(2×1) dimer reconstruction of silicon (100) bearing one chemisorbed hydrogen atom on each dimer atom, reaction Si-H* + SiH3(NSi2H6) → Si-SiH3* + disilazane (ligand exchange on a hydrogen-ended surface), 1.18 nm² cell by transition-state theory on HSE06-D3(BJ)//r2SCAN+rVV10 with a ωB97M-V cluster correction (remark: not checked against measurements) → log10 of the rate of crossing the barrier in s⁻¹ (from the gas at 1 Torr, per free site, 100 °C) -17.5, log10 of the rate of crossing the barrier in s⁻¹ (from the gas at 1 Torr, per free site, 200 °C) -13.8, log10 of the rate of crossing the barrier in s⁻¹ (from the gas at 1 Torr, per free site, 300 °C) -11.3, log10 of the rate of crossing the barrier in s⁻¹ (from the gas at 1 Torr, per free site, 400 °C) -9.6, log10 of the rate constant of crossing the barrier in s⁻¹ (from the adsorbed state, 100 °C) -12.7, log10 of the rate constant of crossing the barrier in s⁻¹ (from the adsorbed state, 200 °C) -7.5
amorphous SiO2 surface with 1.4 free OH/nm², etch step (*O)3Si(OH) + HF(g) → (*O)2SiF(OH) + *OH (HF breaking the Si-O back bond, with a neighbouring group of the surface as the proton's relay), at the Si that starts bonded to O at 1.62, O at 1.64, O at 1.64 and O at 1.66 Å, whose 1.64 Å bond breaks, 1.45 nm² cell by transition-state theory on HSE06-D3(BJ)//r2SCAN+rVV10 (remark: r2SCAN+rVV10 missed its lab check on barriers; one patch of a glass that a learned potential made; one site of one small amorphous model; other bonds change too; the surface is metastable, as it has a lower form) → log10 of the rate of crossing the barrier in s⁻¹ (from the gas at 1 Torr, per free site, 25 °C) -15.7, log10 of the rate of crossing the barrier in s⁻¹ (from the gas at 1 Torr, per free site, 250 °C) -8.0, log10 of the rate of crossing the barrier in s⁻¹ (from the gas at 1 Torr, per free site, 600 °C) -3.9, log10 of the rate constant of crossing the barrier in s⁻¹ (from the adsorbed state, 25 °C) -12.5, log10 of the rate constant of crossing the barrier in s⁻¹ (from the adsorbed state, 250 °C) -2.1, log10 of the rate constant of crossing the barrier in s⁻¹ (from the adsorbed state, 600 °C) 3.3